We ran optB86b-vdW on r²SCAN geometries on Os dissolved in zirconium disilicide (Cmcm) (rich limits set by the pure elements or spontaneous vacancies, ignoring other compounds) (remark: the same calculation in r2SCAN missed its lab check; this route is in doubt) and found that its equilibrium activation energy for diffusion by the Zr vacancy mechanism, relative to its most stable site (Zr-rich limit) is 10.29 eV and its equilibrium Ea for Zr-vacancy-assisted diffusion from the ground-state site, Si-rich is 6.27 eV.
We ran PBEsol on r²SCAN geometries on Rh dissolved in zirconium nitride (Fm-3m) (rich limits set by the pure elements or spontaneous vacancies, ignoring other compounds) (remark: the same calculation in r2SCAN missed its lab check) and found that its equilibrium activation energy for diffusion by the Zr vacancy mechanism, relative to its most stable site (Zr-rich limit) is 7.37 eV, its equilibrium Ea for N-vacancy-assisted diffusion from the ground-state site, Zr-rich is 3.28 eV, its equilibrium Ea for Zr-vacancy-assisted diffusion from the ground-state site, N-rich is 2.63 eV and its equilibrium activation energy for diffusion by the N vacancy mechanism, relative to its most stable site (N-rich limit) is 10.43 eV.
We ran optB86b-vdW on r²SCAN geometries on Ir dissolved in zirconium diboride (P6/mmm) (rich limits set by the pure elements or spontaneous vacancies, ignoring other compounds) (remark: the same calculation in r2SCAN missed its lab check; may not be converged with the cell's size; this route is in doubt) and found that its equilibrium activation energy for diffusion by the Zr vacancy mechanism, relative to its most stable site (Zr-rich limit) is 11.89 eV and its equilibrium Ea for Zr-vacancy-assisted diffusion from the ground-state site, B-rich is 6.30 eV.